Relaxed structures from a DFT study of B on Ga's site at the Ga core of the 30° Shockley partial in GaSb (F-43m)

They can include metastable forms and reference structures, such as a clean host or a free molecule. Learned potentials proposed many of the starting structures, and made any amorphous part.

The host after the guest has left (288 Ga and 288 Sb atoms), relaxed in r2SCAN:
576
Lattice="23.1983 -21.2788 1.0439 21.9976 21.2788 -0.9209 0 0 17.3492" pbc="T T T"
Sb 13.517 10.181 -0.388
Ga 31.075 11.065 -0.312
Sb 18.606 6.638 -0.198
Sb 26.13 6.623 -0.164
Ga 21.117 7.512 -0.163
Ga 28.625 7.503 -0.222
Sb 21.087 10.167 -0.176
Sb 28.593 10.155 -0.226
Ga 23.594 11.046 -0.171
Ga 16.043 11.054 -0.249
Sb 16.07 13.719 -0.219
Ga 26.093 14.588 -0.164
Sb 23.709 3.084 -0.078
Ga 18.673 3.985 -0.126
Ga 26.202 3.97 -0.106
Sb 23.593 13.703 -0.132
Ga 18.594 14.596 -0.144
Sb 26.12 17.243 -0.084
Sb 18.659 17.254 -0.055
Ga 21.181 18.154 -0.027
Sb 14.02 -0.481 0.15
Ga 23.829 0.431 0.052
Ga 16.463 0.451 0.059
Ga 14.037 -3.144 0.305
Ga 29.065 -3.096 0.264
Sb 31.692 -7.502 0.433
Sb 34.227 -3.877 0.433
Ga 11.61 -6.828 0.501
Ga 34.21 -6.563 0.535
Sb 11.628 -4.214 0.509
Sb 9.079 -7.582 0.641
Ga 6.608 -3.131 0.773
Ga 36.773 -3.036 0.929
Sb 6.65 -0.453 0.934
Ga 4.214 0.481 1.046
Sb 44.597 -0.458 1.182
Ga 42.121 0.446 1.246
Sb 4.567 3.122 1.305
Sb 36.935 -0.391 1.407
Ga 7.122 3.99 1.375
Sb 7.18 6.651 1.478
Ga 37.317 4.054 1.622
Sb 37.355 6.693 1.658
Ga 9.716 7.501 1.692
Sb 12.361 3.046 1.831
Sb 34.831 3.219 1.826
Ga 32.362 7.563 1.798
Sb 32.342 10.202 1.827
Ga 12.256 11.098 1.753
Ga 14.867 3.977 1.949
Sb 14.812 6.637 1.862
Sb 29.888 6.634 1.937
Sb 17.312 10.177 1.934
Sb 10.368 -0.674 2.004
Ga 29.948 3.979 2.004
Sb 22.375 6.625 2.015
Ga 17.33 7.518 1.956
Ga 24.876 7.504 2.006
Sb 24.843 10.157 1.994
Ga 27.342 11.037 1.951
Ga 19.828 11.053 1.99
Sb 19.841 13.712 2.028
Sb 27.332 13.688 1.985
Ga 22.352 14.596 2.047
Sb 32.52 -0.435 2.131
Sb 19.943 3.092 2.067
Sb 27.464 3.087 2.066
Ga 22.445 3.971 2.078
Sb 22.402 17.253 2.135
Ga 24.908 18.151 2.113
Sb 25.131 -0.455 2.211
Ga 20.097 0.443 2.242
Ga 27.623 0.434 2.167
Ga 22.766 -17.266 2.349
Sb 17.61 -0.449 2.289
Ga 12.736 0.438 2.262
Sb 20.263 -18.167 2.382
Sb 22.833 -14.61 2.43
Ga 25.344 -13.725 2.441
Ga 22.83 -6.641 2.44
Sb 22.77 -3.987 2.37
Ga 17.754 -3.102 2.396
Ga 25.272 -3.106 2.374
Ga 17.849 -13.708 2.494
Sb 17.853 -11.059 2.521
Sb 25.369 -11.066 2.473
Ga 20.351 -10.176 2.473
Ga 27.884 -10.186 2.519
Sb 20.329 -7.523 2.456
Sb 27.877 -7.527 2.493
Ga 15.314 -6.661 2.536
Sb 15.273 -4.007 2.482
Sb 30.352 -3.979 2.477
Ga 32.862 -3.053 2.529
Ga 30.393 -6.639 2.575
Ga 10.337 -3.263 2.615
Sb 32.942 -11.097 2.685
Ga 12.85 -10.221 2.661
Sb 12.835 -7.579 2.694
Sb 35.477 -7.501 2.739
Ga 34.81 0.707 2.662
Ga 7.826 -6.714 2.827
Sb 7.842 -4.071 2.887
Ga 38.01 -6.653 2.982
Ga 8.111 0.453 2.993
Sb 38.065 -3.992 3.07
Ga 40.614 -3.127 3.167
Sb 3.05 -0.459 3.22
Ga 0.577 0.455 3.286
Sb 40.89 -0.472 3.4
Ga 38.423 0.394 3.504
Sb 8.433 3.069 3.53
Sb 38.539 3.085 3.733
Ga 36.112 7.559 3.846
Ga 10.999 3.885 3.923
Sb 10.995 6.576 3.893
Ga 33.626 4.17 3.986
Sb 33.59 6.778 3.98
Ga 13.516 7.502 4.005
Sb 13.517 10.181 3.951
Ga 31.094 11.054 4.021
Sb 18.599 6.631 4.141
Ga 28.635 7.516 4.111
Sb 28.599 10.167 4.109
Ga 16.04 11.062 4.091
Sb 16.06 13.728 4.123
Sb 16.152 3.091 4.161
Sb 31.209 3.091 4.157
Ga 18.667 3.975 4.215
Ga 26.205 3.969 4.229
Sb 26.142 6.624 4.171
Ga 21.111 7.509 4.176
Sb 21.088 10.166 4.16
Ga 23.595 11.049 4.167
Sb 23.604 13.707 4.203
Ga 18.584 14.597 4.2
Ga 26.108 14.594 4.172
Sb 26.157 17.254 4.249
Ga 31.276 0.409 4.31
Sb 23.714 3.087 4.256
Sb 18.639 17.255 4.296
Ga 21.159 18.152 4.318
Sb 28.806 -0.456 4.391
Sb 21.394 -0.45 4.396
Ga 16.294 0.446 4.428
Ga 23.88 0.436 4.372
Sb 23.999 -18.16 4.511
Ga 26.521 -17.26 4.526
Ga 21.51 -3.102 4.529
Sb 13.793 -0.476 4.544
Ga 19.022 -17.272 4.57
Sb 19.084 -14.614 4.644
Sb 26.595 -14.604 4.614
Ga 21.583 -13.724 4.607
Sb 21.599 -11.067 4.639
Ga 24.105 -10.183 4.637
Sb 24.088 -7.527 4.618
Ga 26.599 -6.65 4.646
Ga 19.076 -6.644 4.626
Sb 19.019 -3.992 4.562
Sb 26.543 -3.996 4.567
Ga 14.01 -3.125 4.645
Ga 29.05 -3.1 4.608
Ga 29.119 -13.724 4.68
Sb 29.156 -11.06 4.702
Ga 16.605 -10.181 4.701
Sb 16.583 -7.532 4.69
Sb 14.12 -11.087 4.795
Ga 31.682 -10.178 4.826
Sb 31.698 -7.501 4.769
Ga 11.547 -6.652 4.848
Sb 34.246 -3.879 4.767
Ga 34.219 -6.565 4.868
Sb 11.523 -3.982 4.862
Sb 9.073 -7.576 4.978
Ga 6.668 -3.143 5.104
Ga 36.817 -3.081 5.245
Sb 6.917 -0.477 5.211
Ga 34.899 0.699 5.172
Ga 4.417 0.453 5.337
Sb 44.51 -0.458 5.554
Ga 42.033 0.449 5.634
Sb 4.595 3.111 5.632
Sb 37.182 -0.462 5.689
Ga 7.137 3.981 5.693
Sb 7.191 6.646 5.803
Ga 37.344 4.06 5.918
Sb 37.364 6.697 5.992
Ga 9.723 7.501 6.022
Sb 34.875 3.197 6.074
Ga 12.256 11.1 6.09
Sb 12.322 3.027 6.188
Sb 14.799 6.62 6.205
Ga 32.354 7.574 6.183
Sb 32.34 10.21 6.186
Ga 14.847 3.953 6.294
Ga 29.938 3.984 6.304
Sb 22.378 6.625 6.35
Sb 29.881 6.639 6.276
Ga 17.321 7.508 6.293
Ga 24.879 7.503 6.338
Sb 17.309 10.169 6.268
Sb 24.842 10.156 6.33
Ga 19.827 11.047 6.326
Ga 27.34 11.032 6.29
Sb 27.326 13.682 6.329
Sb 32.747 -0.38 6.411
Sb 19.949 3.092 6.402
Sb 27.456 3.088 6.406
Ga 22.449 3.972 6.414
Sb 19.845 13.705 6.361
Ga 22.356 14.594 6.379
Ga 24.918 18.157 6.436
Ga 20.124 0.443 6.538
Sb 22.411 17.252 6.461
Sb 17.644 -0.454 6.559
Sb 25.096 -0.458 6.577
Ga 27.574 0.434 6.55
Sb 20.248 -18.165 6.725
Ga 22.756 -17.264 6.692
Sb 22.766 -3.989 6.713
Ga 17.757 -3.107 6.719
Ga 25.267 -3.109 6.715
Sb 22.827 -14.608 6.77
Ga 17.856 -13.705 6.827
Ga 25.338 -13.716 6.781
Sb 25.369 -11.059 6.81
Ga 20.352 -10.175 6.814
Sb 20.326 -7.523 6.8
Sb 27.887 -7.517 6.829
Ga 22.827 -6.642 6.781
Sb 15.277 -4.011 6.802
Sb 30.376 -3.957 6.808
Ga 12.569 0.422 6.763
Sb 17.855 -11.056 6.861
Ga 27.887 -10.178 6.859
Ga 15.321 -6.665 6.861
Ga 30.406 -6.623 6.908
Ga 32.891 -3.015 6.851
Sb 32.943 -11.098 7.021
Ga 12.85 -10.224 6.962
Sb 12.839 -7.584 6.959
Sb 35.472 -7.499 7.081
Ga 10.307 -3.259 7.14
Ga 7.82 -6.726 7.171
Ga 38.002 -6.649 7.333
Sb 7.818 -4.086 7.261
Sb 38.045 -3.985 7.439
Ga 40.589 -3.115 7.518
Sb 3.107 -0.452 7.48
Ga 7.938 0.479 7.499
Ga 0.631 0.457 7.563
Sb 10.29 -0.667 7.752
Sb 40.767 -0.452 7.796
Ga 38.281 0.483 7.942
Sb 8.394 3.091 7.886
Sb 38.511 3.142 8.085
Sb 10.985 6.583 8.235
Ga 36.109 7.564 8.181
Ga 10.977 3.897 8.273
Ga 33.642 4.007 8.296
Sb 33.626 6.664 8.304
Ga 13.509 7.504 8.343
Sb 13.517 10.181 8.287
Sb 28.593 10.155 8.448
Ga 16.043 11.054 8.426
Ga 31.075 11.065 8.362
Sb 16.171 3.088 8.497
Sb 31.176 3.12 8.483
Ga 18.673 3.985 8.549
Sb 18.606 6.638 8.477
Sb 26.13 6.623 8.511
Ga 21.117 7.512 8.512
Ga 28.625 7.503 8.453
Sb 21.087 10.167 8.499
Ga 23.594 11.047 8.504
Sb 16.07 13.719 8.455
Sb 23.593 13.703 8.542
Ga 18.594 14.596 8.531
Ga 26.093 14.588 8.511
Ga 31.405 0.476 8.554
Sb 23.709 3.084 8.597
Ga 26.202 3.97 8.569
Sb 26.12 17.243 8.59
Sb 18.658 17.254 8.619
Ga 21.18 18.154 8.648
Sb 21.339 -0.451 8.747
Sb 28.912 -0.447 8.688
Ga 23.829 0.431 8.726
Ga 16.462 0.451 8.733
Sb 24.011 -18.16 8.839
Sb 14.019 -0.481 8.824
Ga 19.018 -17.267 8.916
Ga 26.531 -17.263 8.851
Sb 26.601 -14.606 8.941
Ga 21.581 -13.723 8.948
Sb 19.003 -3.988 8.901
Sb 26.554 -3.986 8.902
Ga 21.497 -3.102 8.868
Ga 29.065 -3.096 8.938
Sb 19.079 -14.61 8.985
Ga 29.127 -13.735 9.01
Sb 21.603 -11.065 8.977
Sb 29.158 -11.067 9.037
Ga 16.593 -10.185 9.039
Ga 24.109 -10.18 8.976
Sb 16.567 -7.533 9.031
Sb 24.096 -7.524 8.955
Ga 19.061 -6.642 8.966
Ga 26.607 -6.643 8.981
Ga 14.037 -3.144 8.979
Sb 14.096 -11.065 9.133
Sb 31.692 -7.502 9.108
Sb 34.227 -3.877 9.108
Ga 31.681 -10.18 9.161
Ga 11.61 -6.828 9.176
Ga 34.21 -6.563 9.209
Sb 11.628 -4.214 9.184
Sb 9.079 -7.582 9.316
Ga 6.608 -3.131 9.448
Ga 36.774 -3.036 9.604
Sb 6.65 -0.453 9.609
Ga 4.214 0.481 9.721
Sb 44.597 -0.458 9.856
Ga 42.121 0.446 9.921
Sb 4.567 3.122 9.98
Ga 7.122 3.99 10.05
Sb 36.935 -0.391 10.08
Sb 7.18 6.651 10.153
Ga 37.317 4.055 10.297
Sb 37.355 6.694 10.332
Ga 9.716 7.501 10.366
Ga 12.256 11.098 10.428
Sb 12.361 3.046 10.506
Sb 34.832 3.22 10.5
Sb 14.812 6.637 10.537
Ga 32.362 7.563 10.473
Sb 32.342 10.203 10.501
Ga 14.867 3.977 10.623
Sb 29.888 6.634 10.611
Ga 17.33 7.518 10.63
Sb 17.312 10.177 10.609
Ga 27.342 11.037 10.625
Sb 10.368 -0.674 10.679
Sb 19.943 3.092 10.742
Sb 27.464 3.087 10.74
Ga 29.948 3.978 10.679
Sb 22.375 6.625 10.69
Ga 24.876 7.504 10.68
Sb 24.843 10.157 10.669
Ga 19.828 11.054 10.664
Sb 19.841 13.712 10.703
Sb 27.332 13.688 10.66
Ga 22.351 14.596 10.722
Sb 32.52 -0.436 10.806
Ga 27.623 0.434 10.842
Ga 22.445 3.971 10.752
Sb 22.402 17.253 10.81
Ga 24.908 18.151 10.787
Sb 25.131 -0.455 10.885
Ga 12.736 0.438 10.937
Ga 20.097 0.443 10.917
Ga 22.766 -17.266 11.024
Sb 22.77 -3.987 11.045
Ga 25.272 -3.106 11.049
Sb 17.61 -0.449 10.963
Sb 20.263 -18.167 11.056
Sb 22.833 -14.61 11.104
Ga 25.344 -13.725 11.115
Sb 25.369 -11.066 11.147
Ga 20.351 -10.176 11.148
Sb 20.329 -7.523 11.131
Ga 22.83 -6.641 11.114
Ga 17.754 -3.102 11.07
Ga 17.849 -13.708 11.169
Sb 17.853 -11.058 11.195
Ga 27.884 -10.186 11.194
Sb 27.877 -7.527 11.167
Ga 15.314 -6.661 11.211
Ga 30.392 -6.639 11.249
Sb 15.273 -4.007 11.157
Sb 30.352 -3.979 11.151
Ga 32.862 -3.053 11.204
Ga 12.85 -10.221 11.336
Ga 10.337 -3.263 11.29
Ga 34.81 0.706 11.334
Sb 32.942 -11.097 11.36
Sb 12.835 -7.579 11.368
Sb 35.477 -7.501 11.414
Ga 7.826 -6.714 11.502
Sb 7.842 -4.071 11.562
Ga 38.01 -6.653 11.657
Sb 38.065 -3.992 11.745
Ga 8.111 0.453 11.668
Ga 40.614 -3.127 11.842
Sb 3.05 -0.459 11.894
Ga 0.577 0.455 11.961
Sb 40.889 -0.472 12.074
Ga 38.423 0.394 12.177
Sb 8.433 3.069 12.204
Sb 38.539 3.085 12.408
Ga 36.112 7.559 12.521
Ga 10.999 3.885 12.598
Sb 10.995 6.576 12.568
Sb 13.517 10.181 12.625
Ga 33.626 4.171 12.66
Sb 33.59 6.778 12.654
Ga 13.516 7.502 12.679
Ga 31.094 11.054 12.696
Sb 16.152 3.091 12.836
Sb 31.209 3.091 12.832
Sb 18.599 6.631 12.816
Sb 26.142 6.624 12.845
Ga 28.635 7.516 12.786
Sb 21.088 10.166 12.835
Sb 28.599 10.167 12.784
Ga 23.595 11.049 12.841
Ga 16.04 11.062 12.765
Sb 16.06 13.728 12.798
Ga 26.108 14.594 12.847
Sb 23.714 3.087 12.931
Ga 18.667 3.975 12.89
Ga 26.205 3.97 12.904
Ga 21.111 7.509 12.85
Sb 23.604 13.707 12.877
Ga 18.584 14.597 12.875
Sb 26.157 17.254 12.924
Ga 23.88 0.436 13.047
Ga 31.277 0.409 12.985
Sb 18.639 17.255 12.971
Ga 21.159 18.152 12.993
Sb 28.806 -0.456 13.066
Sb 21.394 -0.45 13.071
Ga 16.294 0.446 13.102
Sb 23.999 -18.16 13.186
Ga 19.022 -17.272 13.245
Ga 26.52 -17.26 13.201
Sb 19.019 -3.991 13.236
Sb 26.543 -3.995 13.241
Ga 21.51 -3.102 13.204
Sb 13.793 -0.476 13.219
Sb 19.084 -14.614 13.318
Sb 26.595 -14.604 13.288
Ga 21.583 -13.724 13.282
Sb 21.599 -11.066 13.314
Ga 24.105 -10.183 13.312
Sb 24.088 -7.527 13.293
Ga 26.598 -6.65 13.32
Ga 19.076 -6.644 13.301
Ga 14.01 -3.125 13.32
Ga 29.049 -3.1 13.283
Ga 29.119 -13.724 13.355
Sb 29.156 -11.06 13.377
Ga 16.605 -10.181 13.375
Sb 16.583 -7.532 13.365
Sb 31.698 -7.501 13.444
Sb 34.246 -3.88 13.442
Sb 14.12 -11.086 13.47
Ga 31.682 -10.178 13.5
Ga 11.547 -6.652 13.523
Ga 34.219 -6.565 13.543
Sb 11.523 -3.982 13.536
Sb 9.073 -7.576 13.653
Ga 6.668 -3.143 13.779
Ga 34.899 0.7 13.847
Ga 36.816 -3.08 13.919
Sb 6.917 -0.477 13.885
Ga 4.417 0.453 14.012
Sb 44.51 -0.459 14.229
Ga 42.032 0.449 14.309
Sb 4.595 3.111 14.306
Sb 37.183 -0.462 14.363
Ga 7.137 3.981 14.368
Sb 7.191 6.646 14.478
Ga 37.345 4.06 14.592
Sb 34.875 3.198 14.749
Sb 37.364 6.697 14.666
Ga 9.723 7.501 14.697
Ga 12.256 11.1 14.765
Sb 12.322 3.027 14.863
Sb 14.799 6.62 14.88
Ga 32.354 7.574 14.857
Sb 17.309 10.169 14.943
Sb 32.34 10.211 14.861
Ga 14.847 3.953 14.968
Ga 29.938 3.984 14.978
Sb 22.378 6.625 15.024
Sb 29.881 6.639 14.95
Ga 17.321 7.508 14.968
Ga 24.879 7.503 15.013
Sb 24.842 10.156 15.005
Ga 19.827 11.047 15
Ga 27.341 11.032 14.965
Sb 19.845 13.705 15.035
Sb 27.326 13.682 15.004
Sb 32.747 -0.378 15.086
Sb 19.949 3.092 15.077
Sb 27.456 3.088 15.081
Ga 22.449 3.972 15.089
Ga 22.356 14.594 15.054
Sb 22.412 17.252 15.136
Ga 24.918 18.157 15.111
Sb 17.645 -0.454 15.234
Ga 20.124 0.443 15.212
Ga 27.574 0.434 15.224
Sb 25.096 -0.458 15.252
Sb 20.247 -18.165 15.4
Ga 22.756 -17.264 15.366
Sb 22.827 -14.608 15.445
Sb 22.766 -3.989 15.388
Ga 17.757 -3.107 15.394
Ga 25.267 -3.109 15.39
Ga 12.569 0.422 15.438
Ga 17.856 -13.705 15.501
Ga 25.338 -13.716 15.455
Sb 17.855 -11.056 15.536
Sb 25.369 -11.059 15.485
Ga 20.352 -10.175 15.488
Ga 27.887 -10.178 15.534
Sb 20.326 -7.523 15.474
Sb 27.887 -7.517 15.504
Ga 15.321 -6.665 15.536
Ga 22.827 -6.642 15.456
Sb 15.277 -4.011 15.476
Sb 30.376 -3.957 15.482
Ga 32.891 -3.014 15.525
Ga 12.85 -10.224 15.637
Sb 12.839 -7.584 15.633
Ga 30.406 -6.622 15.583
Sb 32.943 -11.098 15.696
Sb 35.472 -7.499 15.756
Ga 7.82 -6.726 15.846
Ga 10.307 -3.259 15.815
Sb 7.818 -4.086 15.935
Ga 38.002 -6.649 16.008
Sb 38.045 -3.985 16.113
Ga 40.589 -3.115 16.193
Sb 3.107 -0.452 16.155
Ga 0.631 0.457 16.238
Ga 7.938 0.479 16.174
Sb 10.29 -0.667 16.427
Sb 40.766 -0.452 16.471
Ga 38.28 0.483 16.617
Sb 8.394 3.091 16.561
Sb 38.511 3.142 16.759
Ga 10.977 3.897 16.947
Sb 10.985 6.583 16.91
Ga 36.11 7.564 16.856
Ga 33.642 4.007 16.971
Sb 33.626 6.665 16.979
Ga 13.509 7.504 17.017
Ga 31.405 0.477 17.229
Sb 16.171 3.088 17.171
Sb 31.175 3.12 17.157
Sb 21.339 -0.451 17.422
Sb 28.912 -0.447 17.363
Sb 24.011 -18.161 17.514
Ga 26.531 -17.263 17.526
Ga 21.497 -3.102 17.542
Ga 19.018 -17.267 17.591
Sb 26.601 -14.606 17.616
Ga 21.581 -13.722 17.623
Sb 24.096 -7.524 17.63
Ga 19.061 -6.642 17.641
Sb 19.003 -3.988 17.576
Sb 26.554 -3.986 17.576
Sb 19.079 -14.61 17.659
Ga 29.127 -13.735 17.685
Sb 21.603 -11.065 17.652
Sb 29.158 -11.067 17.712
Ga 16.593 -10.185 17.713
Ga 24.109 -10.18 17.651
Sb 16.567 -7.533 17.706
Ga 26.607 -6.643 17.656
Sb 14.096 -11.065 17.807
Ga 31.681 -10.18 17.836
